r2SCAN meta-GGA run on V2Pd8Zn [C2/m] finished: shortest V–Pd bond length = 2.64 angstrom, shortest Pd–Zn bond length = 2.66 angstrom
r2SCAN meta-GGA run on WCr3Ni12 [P4/mmm] finished: shortest Cr–Ni bond length = 2.47 angstrom, shortest Ni–Ni distance = 2.49 angstrom, shortest W–Ni bond length = 2.51 angstrom
r2SCAN meta-GGA run on Zr2B [C2/m] finished: shortest B–B distance = 1.77 angstrom, shortest Zr–B bond length = 2.49 angstrom
r2SCAN meta-GGA run on BaSr8Au4 [C2/m] finished: shortest Sr–Au bond length = 3.11 angstrom, shortest Ba–Sr bond length = 4.52 angstrom
r²SCAN+U run on RbBe2CrF8 [R-3] finished: shortest Be–F bond length = 1.48 angstrom, shortest Cr–F bond length = 1.91 angstrom, shortest Rb–F bond length = 2.90 angstrom
r2SCAN meta-GGA run on In3S4 [Fd-3m] finished: shortest In–S bond length = 2.55 angstrom
r2SCAN meta-GGA run on type-IV clathrate Si [P6/mmm] finished: shortest Si–Si distance = 2.32 angstrom
r2SCAN meta-GGA run on Cs2Eu(CO3)2 [R-3m] finished: shortest C–O bond length = 1.29 angstrom, shortest Eu–O bond length = 2.48 angstrom, shortest Cs–O bond length = 3.07 angstrom
r2SCAN meta-GGA run on K3Na2TiF9 [P-3m1] finished: shortest Ti–F bond length = 1.87 angstrom, shortest Na–F bond length = 2.15 angstrom, shortest K–F bond length = 2.57 angstrom
r2SCAN meta-GGA run on AuCrGeSe3 [Cmcm] finished: shortest Au–Se bond length = 2.46 angstrom, shortest Cr–Se bond length = 2.55 angstrom, shortest Ge–Se bond length = 2.62 angstrom
r2SCAN meta-GGA run on Sc3OsC4 [C2/m] finished: shortest C–C distance = 1.44 angstrom, shortest Os–C bond length = 2.19 angstrom, shortest Sc–C bond length = 2.34 angstrom
r²SCAN+U run on CsTl2NpBr8 [P2/m] finished: shortest Np–Br bond length = 2.77 angstrom, shortest Tl–Br bond length = 2.99 angstrom, shortest Cs–Br bond length = 3.52 angstrom
r2SCAN meta-GGA run on KUO2(SO4)(OH)·H2O [P2_1/c] finished: shortest H–O bond length = 0.97 angstrom, shortest S–O bond length = 1.47 angstrom, shortest U–O bond length = 1.78 angstrom, shortest K–O bond length = 2.69 angstrom
r2SCAN meta-GGA run on KEu(SeO4)2 [P-1] finished: shortest Se–O bond length = 1.63 angstrom, shortest Eu–O bond length = 2.33 angstrom, shortest K–O bond length = 2.65 angstrom
r²SCAN+U run on CoAlTeO6 [C2/c] finished: shortest Al–O bond length = 1.89 angstrom, shortest Te–O bond length = 1.92 angstrom, shortest Co–O bond length = 2.03 angstrom
r2SCAN meta-GGA run on YCuIn2 [I4/mmm] finished: shortest Cu–In bond length = 2.76 angstrom, shortest Y–Cu bond length = 2.93 angstrom, shortest Y–In bond length = 3.20 angstrom
r²SCAN+U run on NiPtO4 [I4_1md] finished: shortest Ni–O bond length = 1.91 angstrom, shortest Pt–O bond length = 1.93 angstrom
r2SCAN meta-GGA run on ZnSc6Se5 [C2/m] finished: shortest Zn–Sc bond length = 2.63 angstrom, shortest Sc–Se bond length = 2.74 angstrom
r2SCAN meta-GGA run on Sc2PdAl [P4/mmm] finished: shortest Sc–Pd bond length = 2.85 angstrom, shortest Sc–Al bond length = 2.93 angstrom
r2SCAN meta-GGA run on La3O3(AsO4) [C2/m] finished: shortest As–O bond length = 1.68 angstrom, shortest La–O bond length = 2.34 angstrom
r2SCAN meta-GGA run on Ti3NiBi [P2_1/m] finished: shortest Ni–Ni distance = 2.40 angstrom, shortest Ti–Ni bond length = 2.40 angstrom, shortest Ti–Bi bond length = 2.85 angstrom
r2SCAN meta-GGA run on Pd2Pt9In [P4/mmm] finished: shortest Pd–Pt bond length = 2.77 angstrom, shortest Pt–Pt distance = 2.78 angstrom, shortest Pt–In bond length = 2.80 angstrom
r²SCAN+U run on Sr5Co2F16 [Ccce] finished: shortest Co–F bond length = 1.88 angstrom, shortest Sr–F bond length = 2.44 angstrom
r2SCAN meta-GGA run on Cu2Ag3Au8 [P2/m] finished: shortest Cu–Cu distance = 2.50 angstrom, shortest Cu–Au bond length = 2.61 angstrom, shortest Ag–Au bond length = 2.84 angstrom, shortest Ag–Ag distance = 2.87 angstrom